LDA gives antipolar orthorhombic (Pbca) ZrO2 with Al on 6.25% of the cation sites, Gd on 6.25% of the cation sites and compensating vacancies on 3.12% of the O sites (stress-free, one quasi-random Zr28Al2Gd2O62 cell) (remark: not checked against measurements) a pseudocubic short-axis length of 5.018 Å, an intermediate pseudo-cubic cell parameter of 5.039 Å and a length of the longest pseudocubic cell edge of 5.164 Å.
LDA predicts that antipolar orthorhombic (Pbca) Hf0.5Zr0.5O2 with Y on 6.25% of the cation sites and compensating vacancies on 1.56% of the O sites (clamped to the polar phase's (001) plane at -3% biaxial strain, in its own lowest orientation, one quasi-random Hf15Zr15Y2O63 cell) (remark: not checked against measurements) has a pseudocubic short-axis length of 4.862 Å, an intermediate pseudo-cubic cell parameter of 5.051 Å and a length of the longest pseudocubic cell edge of 5.256 Å.
PBEsol predicts that vacancy-compensated Ni-doped Hf0.5Zr0.5O2 (monoclinic, P21/c) with 6.25% Ni on cation sites and 3.12% vacancies on O sites (zero stress, one Hf15Zr15Ni2O62 special quasirandom structure (SQS)) (remark: not checked against measurements) has a pseudocubic short-axis length of 5.116 Å, an intermediate pseudo-cubic cell parameter of 5.169 Å and a length of the longest pseudocubic cell edge of 5.284 Å.
LDA gives tetragonal (P42/nmc) HfO2 with Mg on 3.12% of the cation sites and compensating vacancies on 1.56% of the O sites (clamped to the polar phase's (111) plane at +3% biaxial strain, in its own lowest orientation, one quasi-random Hf31MgO63 cell) (remark: not checked against measurements; the tetragonal cell is distorted, and is tetragonal only on average) a pseudocubic short-axis length of 5.046 Å, an intermediate pseudo-cubic cell parameter of 5.055 Å and a length of the longest pseudocubic cell edge of 5.174 Å.